Simulation summary

Within r2SCAN meta-GGA, Sc₄AgZn₅ (110) (P4/mmm, tetragonal) (4.6 Å slab) is found to have a surface energy of 1.27 J/m2.